PaNiP [P63/mmc, #194]
functional: r²SCAN
calculated density: 10.62 g/cc
energy above the convex hull of competing phases: 9 meV/atom
E_coh: 5.93 eV per atom
DOS at E_F: 0.34 per eV per atom